Simulation summary

1. C-doped polar orthorhombic Hf0.5Zr0.5O2 (Pca2₁) with C on 3.12% of cation sites, stress-free, one quasi-random Zr16Hf15CO64 cell, uniform polarization reversal with oxygen crossing the cation planes, through Pbcm: HSE06 on r2SCAN+rVV10 geometries (remark: not checked against measurements) barrier height for polarization switching 238.9 meV per formula unit
2. wurtzite AlN alloyed with Yb at 8.33% of the cation sites, stress-free, one quasi-random Al44Yb4N48 cell, uniform polarization reversal through the layered hexagonal structure: HSE06 on r2SCAN+rVV10 geometries (remark: not checked against measurements) barrier height for polarization switching 206.7 meV per formula unit
3. polar orthorhombic (Pca21) ZrO2 with Lu on 6.25% of the cation sites and compensating vacancies on 1.56% of the O sites, stress-free, one quasi-random Zr30Lu2O63 cell, uniform polarization reversal with the polar and spacer layers swapping roles: r2SCAN+rVV10 (remark: not checked against measurements) barrier height for polarization switching 33.9 meV per formula unit, end-point energy difference of the switching path (final minus initial) at fixed dopant arrangement 13.8 meV per formula unit, spontaneous polarization Ps (half the switched charge along c) 48.4 μC/cm²
4. orthorhombic (oIII, Pca2_1) ZrO2 with 1.56% of its oxygen sites left vacant without charge compensation, stress-free, Zr32O63 cell, lowest unconstrained path found for polarization reversal in 32 formula units: r2SCAN+rVV10 (remark: not checked against measurements; a path that begins at a vacancy wasn't tried) barrier height for polarization switching 40.7 meV per formula unit
5. Pca2₁ Hf0.5Zr0.5O2 with Y on 12.5% and Nb on 12.5% of the cation sites, stress-free, one quasi-random Hf12Zr12Y4Nb4O64 cell, lowest unconstrained path found for polarization reversal in 32 formula units: r2SCAN meta-GGA (remark: not checked against measurements) barrier height for polarization switching 16.9 meV per formula unit
6. polar orthorhombic (Pca21) HfO2 with Lu on 12.5% of the cation sites and Nb on 12.5% of the cation sites, stress-free, one quasi-random Hf24Lu4Nb4O64 cell, uniform polarization reversal with the polar and spacer layers swapping roles: HSE06 on r2SCAN+rVV10 geometries (remark: not checked against measurements; may be too low, as this method's own top may lie elsewhere; another path to the same state is lower) barrier height for polarization switching 26.3 meV per formula unit
7. polar orthorhombic (Pca21) HfO2 with Si on 3.12% of the cation sites and uncompensated vacancies on 3.12% of the O sites, stress-free, one quasi-random Hf31SiO62 cell, lowest unconstrained path found for polarization reversal in 32 formula units: r2SCAN+rVV10 (remark: not checked against measurements; the saddle is unconfirmed; a path that begins at a vacancy wasn't tried) barrier height for polarization switching 47.2 meV per formula unit
8. wurtzite GaN with Sc on 4.17% of the cation sites, stress-free, one quasi-random Ga46Sc2N48 cell, uniform polarization reversal through the layered hexagonal structure: HSE06 on r2SCAN+rVV10 geometries (remark: not checked against measurements) barrier height for polarization switching 452.2 meV per formula unit
9. wurtzite AlN with Gd on 16.7% of the cation sites, (0001) film at -3% biaxial strain, one quasi-random Al40Gd8N48 cell, uniform polarization reversal through the layered hexagonal structure: r2SCAN+rVV10 (remark: not checked against measurements) barrier height for polarization switching 576.0 meV per formula unit, end-point energy difference of the switching path (final minus initial) at fixed dopant arrangement 9.7 meV per formula unit
10. polar orthorhombic ZrO2 (space group 29) with cation-site Ba at 3.12% and compensating O vacancies on 1.56% of the O sublattice, (001) film at +2% biaxial strain, one quasi-random Zr31BaO63 cell, uniform polarization reversal with oxygen crossing the cation planes, through Pbcm: HSE06 on r2SCAN+rVV10 geometries (remark: not checked against measurements) barrier height for polarization switching 174.2 meV per formula unit
11. wurtzite GaN alloyed with In at 41.7% of the cation sites, stress-free, one quasi-random Ga28In20N48 cell, uniform polarization reversal through the layered hexagonal structure: r2SCAN meta-GGA (remark: not checked against measurements) barrier height for polarization switching 404.2 meV per formula unit, end-point energy difference of the switching path (final minus initial) at fixed dopant arrangement -0.4 meV per formula unit, spontaneous polarization Ps (half the switched charge along c) 121.1 μC/cm²
12. polar orthorhombic HfO2 (space group 29) with cation-site Ni at 3.12% and compensating O vacancies on 1.56% of the O sublattice, stress-free, one quasi-random Hf31NiO63 cell, uniform polarization reversal with oxygen crossing the cation planes, through Pbcm: r2SCAN meta-GGA (remark: not checked against measurements) barrier height for polarization switching 177.6 meV per formula unit, end-point energy difference of the switching path (final minus initial) at fixed dopant arrangement 0.0 meV per formula unit, spontaneous polarization Ps (half the switched charge along c) 68.8 μC/cm²
13. polar orthorhombic (Pca21) HfO2 with uncompensated vacancies on 1.56% of the O sites, (001) film at +2% biaxial strain, Hf32O63 cell, uniform polarization reversal with oxygen crossing the cation planes, through Pbcm: HSE06 on r2SCAN+rVV10 geometries (remark: not checked against measurements) barrier height for polarization switching 196.8 meV per formula unit
14. polar orthorhombic ZrO2 (space group 29) with cation-site Sr at 3.12% and compensating O vacancies on 1.56% of the O sublattice, (111) film at -1% biaxial strain, one quasi-random Zr31SrO63 cell, uniform polarization reversal with the polar and spacer layers swapping roles: DFT-LDA (remark: not checked against measurements) barrier height for polarization switching 44.1 meV per formula unit, end-point energy difference of the switching path (final minus initial) at fixed dopant arrangement 29.1 meV per formula unit, spontaneous polarization Ps (half the switched charge along c) 53.1 μC/cm²
15. wurtzite GaN co-doped with Zn (4.17% of cation sites) and Si (4.17% of cation sites), stress-free, one quasi-random Ga44Zn2Si2N48 cell, uniform polarization reversal through the layered hexagonal structure: DFT-LDA (remark: not checked against measurements) barrier height for polarization switching 478.7 meV per formula unit, end-point energy difference of the switching path (final minus initial) at fixed dopant arrangement 0.1 meV per formula unit, spontaneous polarization Ps (half the switched charge along c) 137.4 μC/cm²
16. polar orthorhombic Hf0.5Zr0.5O2 (space group 29) with cation-site Sc at 6.25% and compensating O vacancies on 1.56% of the O sublattice, (111) film at +1% biaxial strain, one quasi-random Hf15Zr15Sc2O63 cell, uniform polarization reversal with the polar and spacer layers swapping roles: r2SCAN meta-GGA (remark: not checked against measurements) barrier height for polarization switching 44.7 meV per formula unit, end-point energy difference of the switching path (final minus initial) at fixed dopant arrangement 8.1 meV per formula unit, spontaneous polarization Ps (half the switched charge along c) 45.7 μC/cm²